r²SCAN+rVV10 predicts that a wurtzite AlN(0001) capacitor with short-circuited Pd(110) electrodes (8 cation planes thick, fcc Pd strained to fit the film, abrupt single-domain model, at the interface that the polarization points toward) (remark: not checked against measurements) has a d(outermost film cations–first electrode plane) of 1.99 angstrom, an out-of-plane buckling of the electrode's atomic layer adjacent to the film of 0.11 angstrom, an electrode Bader charge (half nearest the interface) of -6.14 e/nm², an average atoms-in-molecules (AIM) charge q(N) of the film's outermost nitrogen of -2.34 e and a z(outermost N) − z(outermost cations) in the film (z pointing outward) of -0.59 angstrom.
r²SCAN+rVV10 gives (001)-oriented polar orthorhombic Hf0.5Zr0.5O2 (space group Pca2_1) between short-circuited hafnium-terminated HfN(111) electrodes (8 cation planes thick, ordered alloy, rock-salt HfN strained to fit the film, abrupt single-domain model, polarization counted from cubic fluorite, at the interface that the polarization points toward) (remark: not checked against measurements; the electrode is strained by up to 5.3%; the film became distorted at an interface; the film reconstructed here) a d(outermost film cations–first electrode plane) of 2.77 angstrom, an out-of-plane buckling of the electrode's atomic layer adjacent to the film of 0.25 angstrom, an electrode Bader charge (half nearest the interface) of 5.38 e/nm², an average atoms-in-molecules (AIM) charge q(O) of the film's outermost oxygen of -1.39 e and a z(outermost O) − z(outermost cations) in the film (z pointing outward) of 1.50 angstrom.
r²SCAN+rVV10 gives a ferroelectric o-phase (Pca21) Hf0.5Zr0.5O2 (001) layer between two grounded W (110) contacts (8 cation planes thick, ordered alloy, bcc W strained to fit the film, abrupt single-domain model, polarization counted from cubic fluorite, with La in place of all the outermost cations and 1/2 O removed for each outermost cation at its top interface, polarized away from the top interface, at the interface that the polarization points toward) (remark: not checked against measurements) a d(outermost film cations–first electrode plane) of 2.57 angstrom, an out-of-plane buckling of the electrode's atomic layer adjacent to the film of 0.34 angstrom, an electrode Bader charge (half nearest the interface) of 0.01 e/nm², an average atoms-in-molecules (AIM) charge q(O) of the film's outermost oxygen of -1.26 e and a z(outermost O) − z(outermost cations) in the film (z pointing outward) of 0.92 angstrom.
r²SCAN+rVV10 predicts that an MFM capacitor of tetragonal (P4mm) KNbO3 (001) with its Ru-terminated RuAl(001) top and bottom electrodes shorted (17 cation planes thick, ending in KO, CsCl-type RuAl strained to fit the film, abrupt single-domain model, at the interface that the polarization points toward) (remark: not checked against measurements; the electrode is strained by up to 5.8%) has a d(outermost film cations–first electrode plane) of 2.49 angstrom, an out-of-plane buckling of the electrode's atomic layer adjacent to the film of 0.34 angstrom, an electrode Bader charge (half nearest the interface) of 0.98 e/nm², an average atoms-in-molecules (AIM) charge q(O) of the film's outermost oxygen of -1.15 e and a z(outermost O) − z(outermost cations) in the film (z pointing outward) of 0.21 angstrom.
r²SCAN+rVV10 predicts that a wurtzite AlN(0001) capacitor with short-circuited Ta(110) electrodes (8 cation planes thick, bcc Ta strained to fit the film, abrupt single-domain model, at the interface that the polarization points away from) (remark: not checked against measurements) has a d(outermost film cations–first electrode plane) of 2.66 angstrom, an out-of-plane buckling of the electrode's atomic layer adjacent to the film of 0.24 angstrom, an electrode Bader charge (half nearest the interface) of 5.19 e/nm², an average atoms-in-molecules (AIM) charge q(N) of the film's outermost nitrogen of -2.24 e and a z(outermost N) − z(outermost cations) in the film (z pointing outward) of 0.72 angstrom.
r²SCAN+rVV10 predicts that a shorted capacitor of tetragonal (P4mm) PbTiO3 (001) between Pt(001) electrodes (17 cation planes thick, ending in TiO2, at -3% biaxial strain, fcc Pt strained to fit the film, abrupt single-domain model, at the interface that the polarization points away from) (remark: not checked against measurements) has a d(outermost film cations–first electrode plane) of 2.50 angstrom, an out-of-plane buckling of the electrode's atomic layer adjacent to the film of 0.00 angstrom, an electrode Bader charge (half nearest the interface) of 2.43 e/nm², an average atoms-in-molecules (AIM) charge q(O) of the film's outermost oxygen of -1.07 e and a z(outermost O) − z(outermost cations) in the film (z pointing outward) of 0.45 angstrom.
r²SCAN+rVV10 predicts that a shorted capacitor of polar (Pca21) Hf0.5Zr0.5O2 (111) between Ru(0001) electrodes (6 cation planes thick, ordered alloy, at -1% biaxial strain, hcp Ru strained to fit the film, abrupt single-domain model, polarization counted from cubic fluorite, at the interface that the polarization points toward) (remark: not checked against measurements) has a d(outermost film cations–first electrode plane) of 2.82 angstrom, an out-of-plane buckling of the electrode's atomic layer adjacent to the film of 0.16 angstrom, an electrode Bader charge (half nearest the interface) of -0.80 e/nm², an average atoms-in-molecules (AIM) charge q(O) of the film's outermost oxygen of -1.28 e and a z(outermost O) − z(outermost cations) in the film (z pointing outward) of 0.81 angstrom.
r²SCAN+rVV10 gives a wurtzite-phase AlN (0001) layer between two grounded Ti-terminated TiN (111) contacts (16 cation planes thick, rock-salt TiN strained to fit the film, abrupt single-domain model, at the interface that the polarization points away from) (remark: not checked against measurements) a d(outermost film cations–first electrode plane) of 2.62 angstrom, an out-of-plane buckling of the electrode's atomic layer adjacent to the film of 0.00 angstrom, an electrode Bader charge (half nearest the interface) of 5.32 e/nm², an average atoms-in-molecules (AIM) charge q(N) of the film's outermost nitrogen of -2.28 e and a z(outermost N) − z(outermost cations) in the film (z pointing outward) of 0.58 angstrom.
r²SCAN+rVV10 predicts that a ferroelectric o-phase (Pca21) Hf0.5Zr0.5O2 (001) layer between two grounded Mo (110) contacts (8 cation planes thick, ordered alloy, bcc Mo strained to fit the film, abrupt single-domain model, polarization counted from cubic fluorite, with Y in place of all the outermost cations and 1/2 O removed for each outermost cation at its top interface, polarized away from the top interface, at the interface that the polarization points away from) (remark: not checked against measurements) has a d(outermost film cations–first electrode plane) of 3.07 angstrom, an out-of-plane buckling of the electrode's atomic layer adjacent to the film of 0.17 angstrom, an electrode Bader charge (half nearest the interface) of 0.77 e/nm², an average atoms-in-molecules (AIM) charge q(O) of the film's outermost oxygen of -1.21 e and a z(outermost O) − z(outermost cations) in the film (z pointing outward) of 1.78 angstrom.
r²SCAN+rVV10 predicts that a metal-ferroelectric-metal stack of (001)-oriented P4mm PbZr0.5Ti0.5O3 and Ag(001) electrodes at zero bias (17 cation planes thick, ending in (Zr,Ti)O2, ordered alloy, fcc Ag strained to fit the film, abrupt single-domain model, at the interface that the polarization points away from) (remark: not checked against measurements) has a d(outermost film cations–first electrode plane) of 2.58 angstrom, an out-of-plane buckling of the electrode's atomic layer adjacent to the film of 0.00 angstrom, an electrode Bader charge (half nearest the interface) of 2.09 e/nm², an average atoms-in-molecules (AIM) charge q(O) of the film's outermost oxygen of -1.22 e and a z(outermost O) − z(outermost cations) in the film (z pointing outward) of 0.34 angstrom.
r²SCAN+rVV10 predicts that a (001)-oriented SrRuO3/P4mm-BaTiO3/SrRuO3 heterostructure with RuO2-terminated electrodes under short-circuit boundary conditions (17 cation planes thick, ending in BaO, cubic perovskite SrRuO3 strained to fit the film, abrupt single-domain model, with Ca in place of all the outermost cations at its top interface, polarized toward the top interface, at the interface that the polarization points toward) (remark: not checked against measurements) has a d(outermost film cations–first electrode plane) of 1.80 angstrom, an out-of-plane buckling of the electrode's atomic layer adjacent to the film of 0.10 angstrom, an electrode Bader charge (half nearest the interface) of -2.20 e/nm², an average atoms-in-molecules (AIM) charge q(O) of the film's outermost oxygen of -1.15 e and a z(outermost O) − z(outermost cations) in the film (z pointing outward) of -0.08 angstrom.
r²SCAN+rVV10 predicts that a metal-ferroelectric-metal stack of (001)-oriented P4mm PbTiO3 and Rh(001) electrodes at zero bias (17 cation planes thick, ending in PbO, fcc Rh strained to fit the film, abrupt single-domain model, at the interface that the polarization points away from) (remark: not checked against measurements) has a d(outermost film cations–first electrode plane) of 2.57 angstrom, an out-of-plane buckling of the electrode's atomic layer adjacent to the film of 0.23 angstrom, an electrode Bader charge (half nearest the interface) of 1.40 e/nm², an average atoms-in-molecules (AIM) charge q(O) of the film's outermost oxygen of -1.08 e and a z(outermost O) − z(outermost cations) in the film (z pointing outward) of 0.51 angstrom.